First-principles data

Formula & Symmetry & Functional & Rigidity modulus [GPa] & Elastic modulus [GPa] & expt. \\
\hline
orthorhombic VFeMg$_{14}$O$_{16}$ & Pmmm, #47 & r²SCAN+U & 126 & 303 & - \\
orthorhombic Fe$_6$MnGe & Cmmm, #65 & r2SCAN meta-GGA & 65 & 169 & - \\
monoclinic SrTeO$_4$ & P2$_1$/c, #14 & r²SCAN+rVV10 & 32 & 80 & - \\
trigonal BiGeTe$_3$ & P$\bar{3}$1m, #162 & r²SCAN+rVV10 & 13 & 33 & - \\
gamma-TiAl & P4/mmm & DFT (PBEsol) & 72 & 180 & TiAl (γ, P4/mmm): shear modulus 70.1 GPa, Young's modulus 170 GPa (298 K, approximate) \\
Ca2Pd3O8 & C2/m & r²SCAN+U & 47 & 125 & - \\
monoclinic Zn$_3$Sb$_2$ & C2/m, #12 & r2SCAN meta-GGA & 22 & 55 & - \\
monoclinic Sc$_6$As$_5$Se & C2/m, #12 & r2SCAN meta-GGA & 64 & 155 & - \\
tetragonal CuAg$_2$SbSe$_4$ & I$\bar{4}$2m, #121 & r2SCAN meta-GGA & 15 & 41 & - \\
orthorhombic Cr$_2$SiO$_4$ & Fddd, #70 & r²SCAN+rVV10 & 71 & 180 & - \\
Mg2ZnSeS2 & Cmc21 & r2SCAN meta-GGA & 23 & 61 & - \\
hexagonal Cu$_3$Pd$_2$Tb & P6/mmm, #191 & r2SCAN meta-GGA & 55 & 144 & - \\
rhombohedral Si$_5$Te$_6$ & R$\bar{3}$m, #166 & r²SCAN+D4 & 23 & 58 & - \\
rhombohedral Cd$_4$TeSe$_3$ & R3m, #160 & r²SCAN+rVV10 & 14 & 39 & - \\
monoclinic ZnCu$_2$GeTe$_3$S & Cm, #8 & r²SCAN+rVV10 & 28 & 74 & - \\
perovskite HfSrS$_3$ & Pnma, #62 & r²SCAN+rVV10 & 44 & 111 & - \\
monoclinic Sc$_2$CaTe$_4$ & P2/m, #10 & r2SCAN meta-GGA & 25 & 61 & - \\
tetragonal ZnCdHg$_2$S$_4$ & I$\bar{4}$2m, #121 & r²SCAN+rVV10 & 18 & 48 & - \\
monoclinic Sc$_4$MgS$_7$ & Cm, #8 & r²SCAN+rVV10 & 46 & 117 & - \\
orthorhombic GaNaH$_4$ & Cmcm, #63 & r2SCAN meta-GGA & 9 & 22 & - \\
KLiTe & P4/nmm & r2SCAN meta-GGA & 13 & 32 & - \\
orthorhombic ZrSi$_2$ & Cmcm, #63 & r2SCAN meta-GGA & 101 & 241 & Young's modulus 234.8 GPa (ceramic, 293 K, hot pressed, grain size 20-30 um) \\
trigonal Ti$_3$ZrAs$_4$ & P3m1, #156 & r2SCAN meta-GGA & 77 & 191 & - \\
orthorhombic MoVHf & Imma, #74 & r2SCAN meta-GGA & 53 & 146 & - \\